Calculated properties

Task: estimate the GGA-PBEsol result for Mg8PdAu2(001) surface (space group Immm) (t_film = 6.2 Å).
Answer: surface energy per unit area 0.97 J/m²

Q: What does GGA-PBEsol give for a slab cut parallel to the (111) plane of Ti3Te (with a thickness of about 7 Å)?
A: The work function Φ is 3.94 eV.

Task: estimate the HSE06 result for ordered NiGa0.8Al0.2(110) surface (space group P4/mmm) (t_film = 6.1 Å) (remark: doubtful: it includes the strain energy of another functional's geometry).
Answer: surface energy per unit area 1.36 J/m²

Task: estimate the Stillinger-Weber (force field) result for Cd4HgS2Se3 (space group Cm).
Answer: Voigt–Reuss–Hill shear modulus 31.65 GPa, Young's modulus (Voigt–Reuss–Hill average) 80.08 GPa, highest Gamma-point phonon wavenumber of the calculated cell 362.9 cm⁻¹, alloy formation enthalpy from the Cm parent compounds Cd5S2Se3 and Hg5S2Se3 -0.761 meV per atom, Poisson's ratio (Voigt–Reuss–Hill average) 0.265 and polycrystalline longitudinal sound velocity 4.083 km s⁻¹